Computed values

r2SCAN+rVV10 run on pristine Cu(111), O atom (bonded to H and C, and to Cu of the surface; donating an H bond to O) of intact adsorbed hexafluoroacetylacetone (enol), coverage 1.14 per nm² finished: bond length O-H = 0.99 Å, bond length O-C = 1.44 Å, bond length O-Cu (to the surface) = 2.10 Å, hydrogen-bond length from H to its acceptor (donated to O) = 1.74 Å, height above the adsorbate-free surface's top heavy atom = 2.0 Å
r2SCAN+rVV10 run on α-cristobalite SiO2(101) surface with 4.9 single silanol groups per nm², O atom (in C6H21HfN3O4Ta; bonded to H and Ta; donating an H bond to O; one of 3 alike) of the adsorbed product of the step Ta-O-H* + Hf(NMe2)4 → Ta-O-Hf(NMe2)3* + HNMe2 (earlier: TaCl5 binds at O-H and loses Cl as HCl, then H2O replaces the grafted group's Cl with OH, releasing HCl (four times)), coverage 0.61 per nm² (remark: the product may have lower forms) finished: bond length O-H = 0.97 Å, bond length O-Ta = 1.89 Å, hydrogen-bond length from H to its acceptor (donated to O) = 1.85 Å, height above the adsorbate-free surface's top heavy atom = 1.2 Å
r2SCAN+rVV10 run on Si(100)-p(2×2) (clean, buckled dimers), O atom (bonded to H and C, and to Si of the surface) of intact adsorbed MeOH, coverage 0.85 per nm² finished: bond length O-H = 0.97 Å, bond length O-C = 1.47 Å, bond length O-Si (to the surface) = 1.90 Å, height above the adsorbate-free surface's top heavy atom = 1.3 Å
r2SCAN+rVV10 run on hydroxyl-covered (0001) face of alpha-Al2O3 bearing 15.3 bridged OH groups per square nanometre, surface O atom (bonded to H and 2 Al, and to Al of the adsorbate; 0.1 Å above the adsorbate-free surface's top heavy atom) beside the adsorbed product of the step O-H* + O-AlMeCl* → (O)2AlCl* + CH4 (earlier: AlMe2Cl monomer binds at O-H and loses Me as CH4), coverage 0.73 per nm² (remark: the product may have lower forms) finished: bond length O-H = 0.97 Å, shortest bond length O-Al = 1.90 Å, longest bond length O-Al = 2.13 Å, bond length O-Al (to the adsorbate) = 1.84 Å
r2SCAN+rVV10 run on OH/H-terminated Ge(100)-(2×1) (one of each per dimer, all OH on the same side of the dimer row), surface O atom (bonded to H and Ge, and to Si of the adsorbate; donating an H bond to Cl; level with the adsorbate-free surface's top heavy atom) beside reacted SiMe3Cl (split into C3H9Si (on O) and Cl (with no bond to the surface)), coverage 0.78 per nm² (remark: other products may be lower) finished: bond length O-H = 1.07 Å, bond length O-Ge = 1.91 Å, bond length O-Si (to the adsorbate) = 1.73 Å, hydrogen-bond length from H to its acceptor (donated to Cl) = 1.73 Å
r2SCAN+rVV10 run on Ir(111), with a quarter layer of O in fcc hollows (2×2), O atom (bonded to H, and to Ir of the surface) of intact adsorbed OH, coverage 0.98 per nm² finished: bond length O-H = 0.97 Å, bond length O-Ir (to the surface) = 1.95 Å, height above the adsorbate-free surface's top heavy atom = 0.8 Å
r2SCAN+rVV10 run on amorphous HfO2 with 6.7 OH per nm², surface O atom (bonded to H, and to C of the adsorbate; donating an H bond to O; 0.5 Å above the adsorbate-free surface's top heavy atom) beside reacted CO2 (turned into CHO3 (with OH from the slab, on Hf)), coverage 0.84 per nm² (remark: one small patch, and a learned potential made the glass; other products may be lower) finished: bond length O-H = 1.01 Å, bond length O-C (to the adsorbate) = 1.32 Å, hydrogen-bond length from H to its acceptor (donated to O) = 1.59 Å
r2SCAN+rVV10 run on bare a-InGaZnO4, O atom (bonded to H and C; donating an H bond to O) of intact adsorbed HCOOH, coverage 0.86 per nm² (remark: one small patch, and a learned potential made the glass; at best metastable, as a reacted form is lower) finished: bond length O-H = 1.03 Å, bond length O-C = 1.28 Å, hydrogen-bond length from H to its acceptor (donated to O) = 1.61 Å, height above the adsorbate-free surface's top heavy atom = 0.8 Å
r2SCAN+rVV10 run on hydroxylated wurtzite ZnO(0001) (5.6 bridging OH/nm²), surface O atom (bonded to H and Zn, and to Al of the adsorbate; donating an H bond to O; 0.6 Å above the adsorbate-free surface's top heavy atom; one of 2 alike) beside reacted AlMe2Cl (split into C2H6Al (on O) and Cl (on Zn)), coverage 0.92 per nm² (remark: the slab has an unscreened polarization field; other products may be lower) finished: bond length O-H = 0.98 Å, bond length O-Zn = 1.98 Å, bond length O-Al (to the adsorbate) = 1.81 Å, hydrogen-bond length from H to its acceptor (donated to O) = 1.89 Å
r2SCAN+rVV10 run on 4H-SiC(0001) surface whose top silicon atoms each carry one chemisorbed OH, surface O atom (bonded to H and Si, and to Hf of the adsorbate; donating an H bond to O; level with the adsorbate-free surface's top heavy atom; one of 3 alike) beside intact adsorbed Hf(OMe)4, coverage 1.02 per nm² (remark: an idealized termination) finished: bond length O-H = 0.97 Å, bond length O-Si = 1.67 Å, bond length O-Hf (to the adsorbate) = 2.41 Å, hydrogen-bond length from H to its acceptor (donated to O) = 2.16 Å
r2SCAN+rVV10 run on hydroxyl-terminated MgO(111) with 13.1 bridging OH groups per square nanometer, surface O atom (bonded to H and 3 Mg; level with the surface's top heavy atom; one of 12 alike) finished: bond length O-H = 0.95 Å, shortest bond length O-Mg = 2.01 Å, longest bond length O-Mg = 2.02 Å